Calculations on a Na<sub>Ga</sub> center in GaP (q = -2, defect density 1×10²⁰ cm⁻³, without phonon-carrier scattering) with r2SCAN + T-matrix and Boltzmann transport (remark: this method missed its lab check on dopants that give free carriers; the defect's scattering is probably a little low) yield an average phonon-defect scattering rate at 0.5 THz of 0.054 ns⁻¹, an average phonon-defect scattering rate at 1 THz of 1.0 ns⁻¹, an average phonon-defect scattering rate at 1.5 THz of 8.7 ns⁻¹, an average phonon-defect scattering rate at 2 THz of 120 ns⁻¹ and an average phonon-defect scattering rate at 3 THz of 87 ns⁻¹. With r2SCAN-D4//ωB97X-D3(BJ), we obtain for the gas-phase silylation reaction SiCl(CH<sub>3</sub>)<sub>3</sub> + Si<sub>2</sub>H<sub>6</sub> → CH<sub>3</sub>Si(CH<sub>3</sub>)<sub>2</sub>SiH<sub>3</sub> + SiH<sub>3</sub>Cl (remark: not checked against measurements) an enthalpy of the singlet transition state relative to the separated reactants at 298 K of 250.4 kJ mol⁻¹.